{"compound": "hydroxylated β-Ga2O3(010), with 5.8 terminal OH and 5.8 bridging OH per nm²", "system": "surface Ga atom (bonded to 5 O, and to Cl of the adsorbate; 1.8 Å below the adsorbate-free surface's top heavy atom) beside reacted SiMe3Cl (split into C3H9Si (on O) and Cl (on Ga)), coverage 0.73 per nm²", "method": "r2SCAN ΔSCF on r2SCAN+rVV10 geometries", "remark": "its lab check passed, but had no case like this; other products may be lower", "Ga 2p3/2 relative binding energy (substrate line set to zero) [eV]": 0.03, "Ga 2p3/2 initial-state shift vs. the substrate line [eV]": -0.08, "Ga 2p3/2 XPS shift due to final-state effects, measured from the substrate's own peak [eV]": 0.11}
{"compound": "non-crystalline InGaZnO₄ carrying 6.9 OH per nm² of surface", "system": "surface Ga atom (bonded to 3 O, and to N of the adsorbate; 1.4 Å below the adsorbate-free surface's top heavy atom) beside the adsorbed product of the step O-H* + O-Zr(C5H5)(NMe2)2* → (O)2Zr(C5H5)(NMe2)* + HNMe2 (earlier: ZrCp(NMe2)3 binds at O-H and loses NMe2 as HNMe2), adsorbate coverage of 0.86 per nm²", "method": "PBEsol ΔSCF on r2SCAN+rVV10 geometries", "remark": "its lab check passed, but had no case like this; one small patch, and a learned potential made the glass; the surface is metastable, as it has a lower form; the product may have lower forms", "Ga 2p3/2 relative binding energy (substrate line set to zero) [eV]": 0.96}
{"compound": "pristine GaN(10-10)", "system": "surface Ga atom (bonded to 4 N, and to Al of the adsorbate; 1.1 Å below the adsorbate-free surface's top heavy atom) beside reacted AlMe3 (split into CH3Al (on Ga and N) and 2 × CH3 (on Ga)), adsorbate coverage of 1.01 per nm²", "method": "r2SCAN ΔSCF on r2SCAN+rVV10 geometries", "remark": "its lab check passed, but had no case like this; other products may be lower", "Ga 2p3/2 relative binding energy (substrate line set to zero) [eV]": 0.22, "Ga 2p3/2 initial-state shift vs. the substrate line [eV]": 0.25, "Ga 2p3/2 XPS shift due to final-state effects, measured from the substrate's own peak [eV]": -0.03}